First-principles data

1. cubic Mn2LaCaO6 (Fm-3m): PBEsol mass density 5.857 g/cm³, average nearest-neighbor distance ⟨d_NN⟩ 2.053 Å, a 7.585 Å, average Mn-site bond length (6 nearest neighbors) 1.896 Å [experiment: La0.5Ca0.5MnO3 (alloy, orthorhombic perovskite, Pnma): density = 5.69 g/cm³ (powder XRD Rietveld)]